Formula  Case  Functional  Remark  Indium-115 quadrupolar coupling C_Q [MHz]  Quadrupolar asymmetry parameter η_Q
amorphous In-Zn oxide (In:Zn = 5:1)  In atom (neighbours O at 2.18, 2.20, 2.22, 2.26 and 2.32 Å; H at 1.78 Å; nearest metal In at 3.08 Å; 1.78 Å from the defect) at interstitial H (charge -1; as H on metal; nearest metals In at 1.8 Å, In at 2.3 Å, In at 2.5 Å, In at 3.1 Å and In at 3.1 Å)  DFT-r2SCAN  such values missed their lab check, which had only other elements; a learned potential made the glass; usually not the lowest form at this charge; includes a lasting rearrangement of the glass  -266  0.71
a-In-Zn-O (cation ratio In:Zn = 2:1)  In atom (with a share of the trapped electrons; neighbours O at 2.13, 2.27, 2.28, 2.34 and 2.43 Å; nearest metal In at 2.88 Å; 1.66 Å from the defect) at an O vacancy (charge 0; the missing O was bonded to 3 In; nearest metals In at 1.3 Å, In at 1.7 Å, In at 3.4 Å, Zn at 3.5 Å and In at 3.5 Å)  HSE06 on r2SCAN geometries  such values missed their lab check, which had only other elements; a learned potential made the glass; the structure isn't a minimum in HSE06; it may ionize in a larger cell; includes a lasting rearrangement of the glass  -110  0.60